Ca2AsN3 (space group #64) | r2SCAN + SOC | valence spin splitting: 0.00 meV | valence spin splitting coefficient α: 0.00 eV Å | conduction spin splitting: 0.00 meV | conduction spin splitting coefficient α: 0.00 eV Å
V7Co (space group #139) | DFT-r2SCAN | magnetisation: 0.013 T | spin polarisation at Fermi level: 2 %